DFT results

| compound | system | functional | remark | result |
|---|---|---|---|---|
| first transition state in the aqueous oxidation of the Si-H bond of Si(SiH3)2(OH)-H (a cluster model of silicon) by H2O2 with HCl | 3 further explicit waters, etchant at 1 mol/L, its parts already together, multistep oxidation; at this point: Si-O forms and H transfer | ωB97M-V/SMD//B3LYP-D4 | - | Wiberg index of the scissile Si–H bond to the leaving group 0.94; partial charge on the central Si from IAO population analysis 0.61 e; IAO charge on the leaving H -0.12 e; Wiberg bond order of the Si–O bond being formed 0.16 |
| intermediate in the aqueous cleavage of the Si-H bond of Si-H at a corner of a ten-atom cage cut from silicon and capped with H, as on a (111) face (a cluster model of silicon) by F⁻ with NH4⁺ | 3 further explicit waters, etchant at 1 mol/L, its parts already together, associative path; at this point: adduct | ωB97M-V/SMD//B3LYP-D4 | - | Wiberg index of the scissile Si–H bond to the leaving group 0.89; partial charge on the central Si from IAO population analysis 0.40 e; IAO charge on the leaving H -0.15 e; Wiberg index of the Si–F bond just formed 0.28 |
| the second transition state in the aqueous cleavage of the Si-H bond of Si(OH)3-H by water (helped by NH3) | 3 further explicit waters, etchant at 1 mol/L, associative path; at this point: Si-H breaks | ωB97M-V/SMD//B3LYP-D4 | - | Wiberg index of the scissile Si–H bond to the leaving group 0.22; partial charge on the central Si from IAO population analysis 1.84 e; IAO charge on the leaving H -0.47 e |
| the second transition state in the aqueous cleavage of the Si-H bond of SiH2(NH2)-H (a cluster model of hydrogen-rich nitride or polysilazane) by HF | 3 further explicit waters, etchant at 1 mol/L, associative path; at this point: Si-O forms | ωB97M-V/SMD//B3LYP-D4 | - | Wiberg index of the scissile Si–H bond to the leaving group 0.86; partial charge on the central Si from IAO population analysis 1.02 e; IAO charge on the leaving H -0.23 e; Wiberg bond order of the Si–O bond being formed 0.06 |
| the second transition state in the aqueous oxidation of the Si-H bond of Si(SiH3)(OH)2-H (a cluster model of silicon) by H2O2 with F⁻ | 3 further explicit waters, etchant at 1 mol/L, its parts already together, multistep oxidation; at this point: H-O forms, Si-H breaks, O-O breaks and 2 H transfers | ωB97M-V/SMD//B3LYP-D4 | probably too high, as this functional overestimates saddles with a long O-O bond | Wiberg index of the scissile Si–H bond to the leaving group 0.53; partial charge on the central Si from IAO population analysis 1.33 e; IAO charge on the leaving H -0.18 e |
| first transition state in the aqueous oxidation of the Si-H bond of Si(SiH3)F2-H (a cluster model of silicon) by H2O2 with HCl | 3 further explicit waters, etchant at 1 mol/L, its parts already together, multistep oxidation; at this point: Si-O forms and H transfer | ωB97M-V/SMD//B3LYP-D4 | - | Wiberg index of the scissile Si–H bond to the leaving group 0.85; partial charge on the central Si from IAO population analysis 1.30 e; IAO charge on the leaving H -0.20 e; Wiberg bond order of the Si–O bond being formed 0.37 |
| the first transition state in the aqueous oxidation of the Si-H bond of Si(SiH3)2(OH)-H (a cluster model of silicon) by ClO⁻ | 3 further explicit waters, etchant at 1 mol/L, multistep oxidation; at this point: Si-O forms | ωB97M-V/SMD//B3LYP-D4 | - | Wiberg index of the scissile Si–H bond to the leaving group 0.89; partial charge on the central Si from IAO population analysis 0.69 e; IAO charge on the leaving H -0.17 e; Wiberg bond order of the Si–O bond being formed 0.23 |
| intermediate in the aqueous oxidation of the Si-H bond of SiH(SiH3)2-H (a cluster model of silicon) by H2O2 | 2 further explicit waters, etchant at 1 mol/L, multistep oxidation; at this point: adduct | ωB97M-V/SMD//B3LYP-D4 | - | Wiberg index of the scissile Si–H bond to the leaving group 0.77; partial charge on the central Si from IAO population analysis 0.37 e; IAO charge on the leaving H -0.27 e; Wiberg index of the Si–O bond just formed 0.29 |